Calculated properties

Task: estimate the r2SCAN+rVV10 result for a t-Hf₀.₅Zr₀.₅O₂ (101) slab in vacuum (P42/nmc, 6 cation layers) (indexed on a 3.6 × 3.6 × 5.2 Å cell, Hf and Zr in alternate planes, bare, doped with 1 Si for Hf per 45 Å² cell, dopants in the second cation layer) (remark: not checked against measurements; the k-mesh can miss a band edge).
Answer: ionisation potential of the dopant-side surface 7.30 eV, ionization energy at the surface far from the dopants 7.15 eV, electron affinity χ on the dopant side 2.97 eV, electron affinity of the far surface 2.82 eV and theoretical band gap (counting any surface states) 4.33 eV

Task: estimate the PBEsol result for Zn at the Σ5 (310)[001] symmetric tilt grain boundary in bcc Mo (one solute atom per 0.78 nm²) (remark: only its sign in r2SCAN was checked against measurements).
Answer: change in ideal work of separation per segregant atom, Rice-Wang thermodynamic model, segregant at its most favourable site on either fracture surface (negative if embrittling) -1.42 eV

Task: estimate the r2SCAN ΔSCF on r2SCAN+rVV10 geometries result for an F atom (bonded to B; F-B 1.34 Å) of intact adsorbed BF3 on (101) surface of α-cristobalite SiO₂ with a single-silanol density of 4.9 nm⁻² (surface concentration Γ = 0.61 nm⁻²) (remark: not checked against measurements).
Answer: F 1s BE shift (reference: F attached to B in BF₃ vapor) -2.61 eV, F 1s CLS in the initial-state approximation, relative to F bonded to B in isolated BF₃ molecules -1.67 eV and F 1s final-state shift (screening part only) vs. B-bonded F in BF₃(g) -0.94 eV

Q: What does r2SCAN-D4//ωB97X-D3(BJ) give for the gas-phase dissociative electron attachment e⁻ + AlF2(NH2) → AlF(NH2)⁻ + F (remark: not checked against measurements)?
A: The thermochemical threshold Eth(0 K) is 5.36 eV.

Task: estimate the RPBE//r2SCAN+rVV10 result for the reaction Ga* + F* + Hhfac(g) → Ga(hfac)* + HF(g) at the added Ga atom (originally bonded to 6 F) on GaF₃(01-12) slab with one more GaF₃ unit (2.01 nm² surface cell) (remark: not checked against measurements).
Answer: ligand uptake energy (negative = exothermic) 0.12 eV

Task: estimate the r2SCAN+rVV10 result for (001)-oriented polar orthorhombic Hf₀.₅Zr₀.₅O₂ (space group Pca2_1) between short-circuited hafnium-terminated HfN(111) electrodes (8 cation planes thick, ordered alloy, rock-salt HfN strained to fit the film, abrupt single-domain model, polarization counted from cubic fluorite, at the interface that the polarization points away from) (remark: not checked against measurements; the electrode is strained by up to 5.3%; the film became distorted at an interface).
Answer: d(outermost film cations–first electrode plane) 2.89 Å, intralayer buckling of the electrode's 1st layer 0.19 Å, total Bader charge in the interface-side half of the electrode slab 5.57 e/nm², average net charge on the film's outermost oxygen atoms from Bader analysis -1.39 e and maximum vertical offset Δz of the film's O from its outermost cations (positive toward the electrode) 1.61 Å

Q: What does r2SCAN+rVV10//rev-vdW-DF2 give for the reaction Al(CH3)3* → Al(CH3)2* + CH3* on Al/Ni-terminated NiAl(110) precovered with 2.4 acac per nm² (1.64 nm² cell, acac: acetylacetonate) (remark: the same calculation in rev-vdW-DF2 missed its lab check on clean surfaces' barriers)?
A: The energy barrier for the surface reaction from the adsorbed initial state is 0.19 eV and the TS energy vs. gas-phase reactant is -0.58 eV.

Task: estimate the transition-state theory with Eckart tunneling on PBE0-D3(BJ)//ωB97X-D3(BJ) result for the exchange reaction Pt(CH₂CHCH₂)₂(g) + Al(CH₃)₃(g) → Pt(CH₂CHCH₂)(CH₃)(g) + Al(CH₂CHCH₂)(CH₃)₂(g) (remark: not checked against measurements; in ωB97M-V at 300 °C it's limited by the products' separation, so only an upper bound).
Answer: log₁₀[k∞(100 °C)/(cm³ molec⁻¹ s⁻¹)] -23.7, log₁₀[k∞(200 °C)/(cm³ molec⁻¹ s⁻¹)] -20.2, log₁₀[k∞(300 °C)/(cm³ molec⁻¹ s⁻¹)] -18.1 and log₁₀[k∞(400 °C)/(cm³ molec⁻¹ s⁻¹)] -17.1

Q: What does r2SCAN give for Ar trapped at a vacancy of Ti in titanium nitride in Fm-3m (Ar adjacent to 6 N and 12 Ti)?
A: The Ar vibrational energy ħω (lowest of three modes, frozen host lattice) is 40 meV, the second-lowest of the three local vibrational mode energies of Ar (host atoms fixed) is 40 meV and the highest of the three localised-mode energies of argon (frozen host) is 40 meV.

Task: estimate the LDA result for La-substituted m-phase Hf₀.₇₅Zr₀.₂₅O₂ (P21/c) with a La cation fraction of 6.25% and a compensating O-vacancy fraction of 1.56% (σ = 0, single SQS configuration, Hf₂₃Zr₇La₂O₆₃) (remark: not checked against measurements).
Answer: shortest pseudocubic lattice parameter 5.078 Å, intermediate axis length of the pseudocubic unit cell 5.191 Å and max(apc, bpc, cpc) 5.228 Å

Q: What does ωB97M-V/SMD//B3LYP-D4 give for the aqueous cleavage of the Si-Si bond of SiH2(SiH3)-SiH3 (a cluster model of silicon) by two HF (3 further explicit waters, etchant at 1 mol/L, its parts already together, direct path with no adduct) (remark: this method missed its lab check; the change with temperature is unreliable)?
A: The maximum Gibbs energy rise from the reactants or any minimum to a later transition state at 80 °C is 131.1 kJ/mol and the log10 of the reaction rate per bond in 1/s from the Eyring equation at 80 °C with the preassociated etchant complex at 1 M is -6.5.

Task: estimate the B2GP-PLYP-D3(BJ)//ωB97X-D3(BJ) result for e + NbO(OH)₂ → O + Nb(OH)₂+ + 2e (dissociative ionization, gas phase) (remark: not checked against measurements).
Answer: thermochemical threshold Eth(0 K) 14.46 eV

Task: estimate the ωB97M-V//ωB97X-D3(BJ) result for GeFI⁻ formation by electron attachment to gas-phase GeFI₂ with loss of a neutral iodine atom (remark: not checked against measurements).
Answer: thermochemical threshold Eth(0 K) -0.69 eV

Task: estimate the harmonic transition-state theory on RPBE//rev-vdW-DF2 result for the reaction Ru(dmbd)* → Ru(CH3C(CH)C(CH2)CH3)* + H* on Ru/Si-terminated CsCl-type RuSi(110) (dmbd: 2,3-dimethylbutadiene).
Answer: log10 k_fwd (s⁻¹) at 200 °C 1.1, log10 k_fwd (s⁻¹) at 300 °C 3.2, log10 k_fwd (s⁻¹) at 400 °C 4.6 and log10 of the reverse rate coefficient in s⁻¹ per surface site at 300 °C, for unit coverages of the reacting species 8.7

Q: What does BEEF-vdW on rescaled rev-vdW-DF2 geometries give for the Cu_Ta defect 1.2 Å beneath the Si-terminated (10-12) surface of TaSi₂ (remark: the same calculation in rev-vdW-DF2 missed its lab check on pure metals)?
A: The substitutional formation energy E_form (Cu supplied by solid copper, Ta removed to solid tantalum) is 1.69 eV and the E_seg (vs. equivalent site 4.2 Å deep, negative when this site is preferred) is -1.70 eV.

Q: What does ωB97M-V//r2SCAN+rVV10 give for the reaction [C6H4N3]* + HfCl4 → Cl* + [C6H4N3]HfCl3 at a full inhibitor layer of benzotriazole (bound by benzotriazole + NH2* → C6H4N3* + NH3; 3.4 per nm²), less one molecule per cell, on amorphous Si₃N₄, surface groups: 4.3 NH₂/nm² + 4.3 NH/nm² (1.16 nm² supercell) (remark: not checked against measurements; an unconfirmed saddle; its edge-sharing tetrahedra may be unusually reactive; one patch of a glass that a learned potential made; the slab has a lower form)?
A: The transition-state energy referenced to the reactants at infinite separation is -0.85 eV and the activation energy from the adsorbed state is 0.72 eV.